Calculated properties

We ran r2SCAN+SOC on YGa2AlAs4 (I-42m) and found that its electron effective mass m* is 0.13 m_0. We ran AM05 on Sn2CN4 (Aea2) and found that its electron effective mass m* is 0.60 m_0. We ran PBEsol on FrK4Br5 (Immm) and found that its electron effective mass m* is 0.36 m_0. When Ti2GeO6 (P-31m) is calculated with TASK, the electron effective mass m* is 0.87 m_0. When LiTaOsGe (F-43m) is calculated with WC, the electron effective mass m* is 0.36 m_0. We ran r2SCAN on Tl2In2Br5Cl (P1) (remark: doubtful) and found that its electron effective mass m* is 0.45 m_0. We ran r2SCAN on In2AlGaSe4 (P1) (remark: doubtful) and found that its electron effective mass m* is 0.28 m_0. We ran HISS on Ag2SCl6 (C2/m) and found that its electron effective mass m* is 0.80 m_0. When Sr2Ca2Cd2P2BiSb (Cm) is calculated with r2SCAN, the electron effective mass m* is 0.16 m_0. When In3Al2P2As3 (R3m) is calculated with HSE06, the electron effective mass m* is 0.09 m_0. We ran PBEsol on GaAl4N5 (R3m) and found that its electron effective mass m* is 0.38 m_0. When Sr2CaMgZn2N4 (Amm2) is calculated with r2SCAN, the electron effective mass m* is 0.29 m_0. We ran PBEsol on BeMn3Te4 (Cm) and found that its electron effective mass m* is 2.05 m_0. We ran r2SCAN on Ba3ZnO4 (R-3c) and found that its electron effective mass m* is 0.95 m_0. When Pb3HgS2Te2 (P3m1) is calculated with r2SCAN (remark: doubtful: the gap is so narrow that the bands may be inverted), the electron effective mass m* is 0.19 m_0. We ran r2SCAN+rVV10 on PbCdBr2I2 (C2/m) and found that its electron effective mass m* is 0.38 m_0.